amorphous As35Ge23In10Se32; r²SCAN+rVV10 (remark: a learned potential made the glass; this method failed its lab check; its conductivities tend to be low); Allen-Feldman thermal conductivity at 300 K: 0.186 W/(m K); thermal diffusivity at 300 K: 0.126 mm²/s
non-crystalline Sn–In–Ga–O (21.4 at.% Sn, 9.3 at.% In, 5 at.% Ga and 64.3 at.% O); r²SCAN+rVV10 (remark: a learned potential made the glass; this method failed its lab check; its conductivities tend to be low); Allen-Feldman thermal conductivity at 300 K: 0.820 W/(m K); thermal diffusivity at 300 K: 0.329 mm²/s
non-crystalline In–Sn–O (29.9 at.% In, 8.4 at.% Sn and 61.7 at.% O); r²SCAN+rVV10 (remark: a learned potential made the glass; this method failed its lab check; its conductivities tend to be low); Allen-Feldman thermal conductivity at 300 K: 0.756 W/(m K); thermal diffusivity at 300 K: 0.311 mm²/s
amorphous Si oxynitride with 14% N; r²SCAN+rVV10 (remark: a learned potential made the glass; the cells have voids; this method failed its lab check; its conductivities tend to be low); Allen-Feldman thermal conductivity at 300 K: 0.982 W/(m K); thermal diffusivity at 300 K: 0.573 mm²/s
non-crystalline GeAsTeSe (atomic ratio Ge:As:Te:Se = 28:29:23:20); r²SCAN+rVV10 (remark: a learned potential made the glass; this method failed its lab check; its conductivities tend to be low); Allen-Feldman thermal conductivity at 300 K: 0.149 W/(m K); thermal diffusivity at 300 K: 0.111 mm²/s
non-crystalline Si–Ge–Na–O (20.9 at.% Si, 8.6 at.% Ge, 7.8 at.% Na and 62.8 at.% O); r²SCAN+rVV10 (remark: a learned potential made the glass; this method failed its lab check; its conductivities tend to be low); Allen-Feldman thermal conductivity at 300 K: 0.688 W/(m K); thermal diffusivity at 300 K: 0.374 mm²/s
amorphous Ge46Te54; r²SCAN+rVV10 (remark: a learned potential made the glass; this method failed its lab check; its conductivities tend to be low); Allen-Feldman thermal conductivity at 300 K: 0.179 W/(m K); thermal diffusivity at 300 K: 0.135 mm²/s
amorphous Hf64Al36 oxynitride with 21% N; r²SCAN+rVV10 (remark: a learned potential made the glass; this method failed its lab check; its conductivities tend to be low); Allen-Feldman thermal conductivity at 300 K: 0.821 W/(m K); thermal diffusivity at 300 K: 0.329 mm²/s
non-crystalline Si–Sn–In–Zn–O (10.7 at.% Si, 10.7 at.% Sn, 9.6 at.% In, 5.9 at.% Zn and 63.1 at.% O); r²SCAN+rVV10 (remark: a learned potential made the glass; this method failed its lab check; its conductivities tend to be low); Allen-Feldman thermal conductivity at 300 K: 0.678 W/(m K); thermal diffusivity at 300 K: 0.291 mm²/s
non-crystalline Ga–Sn–Zn–Zr–O (12.2 at.% Ga, 11.4 at.% Sn, 8 at.% Zn, 6.5 at.% Zr and 62 at.% O); r²SCAN+rVV10 (remark: a learned potential made the glass; this method failed its lab check; its conductivities tend to be low); Allen-Feldman thermal conductivity at 300 K: 0.867 W/(m K); thermal diffusivity at 300 K: 0.341 mm²/s
non-crystalline AsTeS (atomic ratio As:Te:S = 8:60:32); r²SCAN+rVV10 (remark: a learned potential made the glass; this method failed its lab check; its conductivities tend to be low); Allen-Feldman thermal conductivity at 300 K: 0.144 W/(m K); thermal diffusivity at 300 K: 0.118 mm²/s
non-crystalline Ga–In–Zn–O (15.4 at.% Ga, 13.7 at.% In, 13.7 at.% Zn and 57.3 at.% O); r²SCAN+rVV10 (remark: a learned potential made the glass; this method failed its lab check; its conductivities tend to be low); Allen-Feldman thermal conductivity at 300 K: 0.770 W/(m K); thermal diffusivity at 300 K: 0.304 mm²/s
non-crystalline Zn–Ga–In–O (16.5 at.% Zn, 16 at.% Ga, 10.8 at.% In and 56.7 at.% O); r²SCAN+rVV10 (remark: a learned potential made the glass; this method failed its lab check; its conductivities tend to be low); Allen-Feldman thermal conductivity at 300 K: 0.771 W/(m K); thermal diffusivity at 300 K: 0.302 mm²/s
amorphous Hf65Zr35 oxide; r²SCAN+rVV10 (remark: a learned potential made the glass; this method failed its lab check; its conductivities tend to be low); Allen-Feldman thermal conductivity at 300 K: 0.874 W/(m K); thermal diffusivity at 300 K: 0.347 mm²/s
non-crystalline AgTe (atomic ratio Ag:Te = 14:86); r²SCAN+rVV10 (remark: a learned potential made the glass; this method failed its lab check; its conductivities tend to be low); Allen-Feldman thermal conductivity at 300 K: 0.171 W/(m K); thermal diffusivity at 300 K: 0.138 mm²/s
amorphous C61H24B15 at 2.814 g/cm³; r²SCAN+rVV10 (remark: a learned potential made the glass; the glass is under strong stress; this method failed its lab check; its conductivities tend to be low); Allen-Feldman thermal conductivity at 300 K: 1.94 W/(m K); thermal diffusivity at 300 K: 0.893 mm²/s